First-principles data

r²SCAN gives ZrTi3O8 in C222 (+2.4% biaxial strain in the (010) plane) an average electron effective mass of 0.70 m_0. GGA-PBE predicts that Ti3W9Al4 in C2 (+1.6% biaxial strain in the (001) plane, other dimensions held) has a N(E) within ~0.4 eV of E_F of 0.741 states/eV per atom, an elastic strain energy of 12.18 meV atom⁻¹ and a mean in-plane stress σ_∥ (positive = tensile) of 7.720 GPa.